PBEsol predicts that the band of the skeletal bend at N bonded to two C and Si (mixed with the skeletal bend at Si bonded to two C, N and O; one mode per cell) at the reacting site after the step O-H* + SiMe2(NMe2)2 → O-SiMe2(NMe2)* + HNMe2 on α-cristobalite SiO$_{2}$(101) surface with 4.9 single silanol groups per nm² (in-plane cell area of 1.6 nm²) (remark: not checked against measurements; the product may have lower forms; less sure, as it couples to atoms that were held; rough, from few k-points) has an infrared intensity (per cell, summed over both in-plane directions) of 64 km/mol.

r2SCAN+rVV10 gives the band of the bend of GeH bonded to three Si (2 modes per cell) at the reacting site after the step AsH3(g) → AsH2* + H* (at the two atoms of one dimer (bare Si and bare Ge)) on clean Si(001)-2×1 (2.4 nm² cell) (remark: not checked against measurements; this method's intensities are noisy on Si and Ge, and weak ones by twofold or more; the product may have lower forms) an infrared intensity (per cell, field normal to the surface) of 0.2 km/mol.

r2SCAN+rVV10 predicts that the band of the Si-N stretch of NH bonded to Hf and Si (mixed with the motion of the slab's own bonds; one mode per cell) at the reacting site after the step N-H* + HfCp(NMe2)3 → N-Hf(C5H5)(NMe2)2* + HNMe2 on (0001) surface of β-Si$_{3}$N$_{4}$ bearing 6.0 NH$_{2}$ and 6.0 NH per square nanometer (in-plane cell area of 1.5 nm²) (remark: not checked against measurements; the product may have lower forms) has an infrared intensity (per cell, field normal to the surface) of 160 km/mol.

rev-vdW-DF2 predicts that the band of the O-H stretch of OH bonded to two Al (the lower in wavenumber of 2 such; one mode per cell) at the reacting site before the step O-H* + SiMe2(NMe2)2 → O-SiMe2(NMe2)* + HNMe2 on hydroxylated α-Al2O3(0001), with 15.3 bridging OH per nm² (1.4 nm² cell) (remark: not checked against measurements) has an infrared intensity (per cell, field normal to the surface) of 6.2 km/mol.

rev-vdW-DF2 predicts that the band of the bend of OH bonded to two Hf (the 4th highest in wavenumber of 4 such; one mode per cell) at the reacting site after the step O-H* + WF6 → O-WF5* + HF on hydroxylated monoclinic HfO2(-111), with 2.3 terminal OH and 2.3 bridging OH per nm² (1.3 nm² cell) (remark: not checked against measurements; the product may have lower forms) has an infrared intensity (per cell, field normal to the surface) of 1.8 km/mol.

r2SCAN+rVV10 gives the band of the antisymmetric deformation of SiH3 bonded to Si (4 modes per cell) at the reacting site after the step Si2H6(g) → SiH3* + SiH3* (at the two atoms of one dimer (bare Si and bare Si)) on 2×1 Si$_{0.25}$Ge$_{0.75}$(001) with an adlayer of hydrogen everywhere but the reacting site (in-plane cell area of 2.5 nm²) (remark: not checked against measurements; this method's intensities are noisy on Si and Ge, and weak ones by twofold or more; the product may have lower forms) an infrared intensity (per cell, field normal to the surface) of 3.3 km/mol.

PBEsol gives the band of the bend of GeH bonded to two Ge and Si (mixed with the bend of GeH bonded to Ge and two Si; 2 modes per cell) on Si0.5Ge0.5(100), with OH on each dimer's Si and H on its Ge, on alternate sides of the row (in-plane cell area of 1.2 nm²) (remark: not checked against measurements; one random arrangement of the alloy) an infrared intensity (per cell, field normal to the surface) of 0.1 km/mol.